crystal, symmetry, system, method, calculated E_g [eV]
Ra4Sr2Bi2O11, I4/mmm, -, DFT-r2SCAN, 1.70
Li3Y3Sb4, "I-43d, no. 220", -, DFT-HSE06, 0.74
BaAgCuS2, P4/nmm, -, DFT-HSE06, 1.67
Nb4Co5Ni2Ga4, "I-42m, no. 121", -, DFT-r2SCAN, 0.00
Ti2O3(SO4), Pna21, -, DFT-HSE06, 5.22
CaBeAs2, "Imm2, no. 44", -, DFT-HSE06, 0.42
ScTi2Rh4Sb, "P4/mmm, no. 123", -, DFT-r2SCAN, 0.00
YThPt2, "Amm2, no. 38", -, DFT-r2SCAN, 0.00
Mg2P2Se6, "R-3, no. 148", -, HSE06+D3, 3.00
Gd2FeIr3Si4, "P-4m2, no. 115", -, DFT-r2SCAN, 0.00
Ca3SnN, "Pm-3m, no. 221", -, r2SCAN+rVV10, 0.00
K3Ag2Te2Cl, "R-3m, no. 166", start: r²SCAN, GW (G0W0 from r2SCAN), 1.96
Rb2CuVSe4, Fddd, -, DFT-HSE06, 1.96
Li2SiO3, "C2/m, no. 12", -, DFT-HSE06, 8.98
Ag2SrSiTe4, "I222, no. 23", -, DFT-HSE06, 0.12
BaRh5, P6/mmm, -, DFT-r2SCAN, 0.00
LiHfPtIn, "F-43m, no. 216", -, DFT-r2SCAN, 1.21
SrSb2O4, "C2/c, no. 15", -, DFT-HSE06, 2.54
LiAlGe, "F-43m, no. 216", -, DFT-HSE06, 0.42
AcHgN, "C2/m, no. 12", -, r2SCAN+rVV10, 0.00
RbNbO3, "P4/mbm, no. 127", -, r2SCAN+rVV10, 2.71
KCuS, "Pnma, no. 62", -, DFT-r2SCAN, 1.91
ZrWFe, Cmcm, -, DFT-PBE, 0.00
Ba5Si3, "I4/mcm, no. 140", -, DFT-PBE, 0.00